DFT results

1. monoclinic zirconium sulfide (ZrS3) (P2_1/m), ε_biax = -3.6% in the (001) plane, all other strains zero: B1WC computed VBM–CBM gap 1.50 eV [observed: unstrained ZrS3 (monoclinic, P21/m): optical gap = 2.17 eV (single crystal, optical transmission)]
2. tetragonal Ac2SeSCl2 (P-4m2): rVV10 computed VBM–CBM gap 3.21 eV